{"compound": "rhombohedral CoPt2Rh", "space_group": "R-3m", "method": "DFT-PBEsol", "net magnetic moment μ [μB/atom]": 0.6}
{"compound": "auricupride (AuCu3)", "system": "substitutional Ni impurity at the Cu site (NiCu), 1 out of 24", "method": "DFT (LDA)", "remark": "doubtful: it includes the strain energy of another functional's geometry", "energy of substitution [eV]": 0.1}